Compound	Case	Functional	Remark	Vibrational frequency in the harmonic approximation [cm-1]
otherwise H-passivated (110) surface of Si	loss peak (mostly the Si-H stretch of SiH bonded to three Si) in the infrared difference spectrum (after less before, reacting groups only, field normal to the surface, 20 cm-1 line width) of the step SiHCl3(g) → SiCl3* + H* (at two bonded surface atoms (bare Si and bare Si)), A_cell = 1.3 nm²	r2SCAN+rVV10	the product may have lower forms	2141
amorphous SiO₂ with a surface OH density of 4.1 nm⁻²	gain peak (mostly the O-H stretch of hydrogen-bonded OH bonded to Si) in the infrared difference spectrum (after less before, reacting groups only, field normal to the surface, 20 cm-1 line width) of the step O-H* + SiH3(NiPr2) → O-SiH3* + HNiPr2, A_cell = 1.5 nm²	r2SCAN+rVV10	such values missed their lab check in r2SCAN+rVV10; one small patch, and a learned potential made the glass; the product may have lower forms	3599